Task: estimate the SCAN result for Ti₃MnFe₂ [P4/mmm, tetragonal] (under 4 GPa).
Answer: DOS near EF (about ±0.2 eV) 0.478 states/eV per atom, spin polarisation in the vicinity of the Fermi level -53.75 % and maximum site-projected spin moment 0.814 μ_B

Q: What does AM05 give for B₂NP [P3m1, trigonal]?
A: The harmonic average of the effective mass of holes over crystal directions is 0.321 mₑ.

Q: What does G0W0+BSE give for RbK₂NaI₄ [P2/m, monoclinic]?
A: The index of refraction at 589 nm (excitons included) is 1.785.

Q: What does PET-MAD-S 1.6 (machine-learned potential) give for YPt₄Ag [F-43m, cubic]?
A: The lowest zone-centre optic mode frequency (negative when imaginary) is 48.26 cm-1.

Q: What does PET-OMat-S (machine-learned potential) give for W₃MoCo₂ [Fmm2, orthorhombic]?
A: The bulk modulus is 265 GPa.

Q: What does r2SCAN give for PdCu2 [I4/mmm]?
A: The ρph(300 K) in the ab plane is 2.253 μΩ-cm, the 300 K lattice-scattering resistivity along c is 1.845 μΩ-cm, the total EPC strength λ is 0.100 and the mean free path of electrons at 300 K is 50.52 nm.

Task: estimate the HISS result for VNi [Cmmm, orthorhombic] (remark: doubtful: it relaxed to a cell whose proportions differ from the given one's by over 8%).
Answer: DOS near EF (about ±0.2 eV) 0.480 states/eV per atom and Fermi-surface average of vF 4.330 10⁵ m/s

Task: estimate the rev-vdW-DF2 result for Nb₂PtS₄Se₂ [P3m1, trigonal].
Answer: E_f -0.86 eV/atom

Q: What does PET-OMat-S+D3(BJ) (machine-learned potential) give for ZnIn2SiO6 [R-3]?
A: The G_Hill is 74.34 GPa, the VRH Young's modulus is 193.2 GPa, the C11 is 308.4 GPa, the C12 is 143.3 GPa, the C13 is 74.29 GPa and the C33 is 262.8 GPa.

Task: estimate the PBEsol result for Ti4PtZn [Cmmm].
Answer: elastic Debye temperature θD 349.6 K

Task: estimate the PBEsol result for Ir₂Si [I4/mmm, tetragonal] (fixed Pt₂Si cell) (remark: without LO-TO splitting).
Answer: maximum zone-center phonon frequency (no LO-TO splitting) 358 cm-1

Task: estimate the LDA result for rock-salt SrO [Fm-3m] (+1% uniaxial strain along [110], other dimensions held).
Answer: elastic strain energy 0.813 meV atom⁻¹ and stress along the uniaxial loading direction (positive for tension) 1.807 GPa

Q: What does r2SCAN give for Cd₄SSe₂Te [Amm2, orthorhombic]?
A: The calculated minimum vertical band gap is 0.629 eV.

Task: estimate the RPA@r2SCAN result for L12 VRh₃.
Answer: E_f -0.41 eV/atom

Q: What does WC+SOC give for WGe₂ [I4/mmm, tetragonal] ((001) plane strained biaxially by +1%)?
A: The DOS near EF (about ±0.2 eV) is 0.274 states/eV per atom and the Fermi-surface average of vF is 4.157 10⁵ m/s.

Task: estimate the HSE06 result for Cd₂PbS₂Te [I-4m2, tetragonal].
Answer: calculated minimum vertical band gap 1.773 eV

Q: What does PBEsol give for In₂Ga₅P₃Sb₄ [R3m, rhombohedral]?
A: The E_f is -0.16 eV/atom.

Q: What does PBEsol give for In₃Ga₂AsSb₄ [Imm2, orthorhombic]?
A: The volume is 30.8 Å³/atom.

Q: What does PBEsol give for CoIr₅Ni₃ [P31m, trigonal]?
A: The total magnetic moment per atom is 0.20 μB/atom.

Q: What does evGW0@r2SCAN give for Na₂CuPS₄ [I-42m, tetragonal]?
A: The calculated band gap is 2.79 eV.

Q: What does LDA give for β-Ta₂N?
A: The DOS near EF (about ±0.4 eV) is 0.366 states/eV per atom.

Q: What does r2SCAN+D3(BJ)-ATM give for Nb₂Ti₂CN₃ [Pm, monoclinic] (fixed Nb₂W₂CN₃ cell)?
A: The calculated band gap is 0.00 eV.

Q: What does mBEEF give for Na₂InRhCl₆ [R3, rhombohedral]?
A: The maximum site-projected spin moment is 1.732 μ_B.

Q: What does PBEsol give for Li₂PdAl [F-43m, cubic]?
A: The bulk modulus is 75 GPa.

Task: estimate the WC result for Cu₃BiS₄ [I-42m, tetragonal].
Answer: volume 20.1 Å³/atom

Q: What does rev-vdW-DF2 give for Ti₂TaNbGe₄As₄ [I4mm, tetragonal]?
A: The calculated band gap is 0.00 eV.

Q: What does r2SCAN give for Pt7Mg [Fm-3m]?
A: The mass per unit volume is 18.97 g/cm³, the average nearest-neighbour interatomic distance is 2.781 Å, the length of lattice vector a is 7.866 Å and the mean bond length between the Mg site and its 12 nearest neighbours is 2.781 Å.
Experiment gives it a = 7.824 Å (cubic).

Q: What does MGGAC give for GdGa3O6 [R3] (+1.2% uniaxial strain along [0001])?
A: The total magnetic moment per atom is 0.70 μB/atom.

Task: estimate the HSE06 result for Sc₄P₃Se [Pm-3m, cubic].
Answer: volume 18.9 Å³/atom

Q: What does AM05 give for PdCu₂Sn₂ [P-6m2, hexagonal]?
A: The E_f is -0.16 eV/atom.

Task: estimate the PBEsol result for LiYPdSn [F-43m].
Answer: average electron effective mass 0.63 mₑ

Task: estimate the SCAN result for Ba2NiSbO6 [Fm-3m] (remark: doubtful: it includes the strain energy of another functional's geometry).
Answer: E_f -2.15 eV/atom